Calculated properties

1. P-3m1 MgAl2C2(0001) on Ibam SiS2(010): r²SCAN+rVV10 with HSE06 band edges valence band offset ΔEv (positive if lower in SiS2) 3.33 eV, conduction band offset ΔEc (positive if lower in SiS2) 1.98 eV
2. SrF2(111) deposited on KZnF3(100), lattice match 4: r²SCAN+rVV10 interfacial work of separation 0.509 J m⁻², smallest cross-interface atomic separation 2.09 angstrom, interfacial dipole -0.762 eV
3. Ca4Bi2O9 (#155): DFT (r2SCAN) V/N 15 Å³ per atom
4. LaInO3(100) on an AlInP2(112) [zincblende (110)] substrate: r²SCAN+rVV10 with HSE06 band edges valence band offset ΔEv (positive if lower in AlInP2) -2.24 eV, conduction band offset ΔEc (positive if lower in AlInP2) -0.0744 eV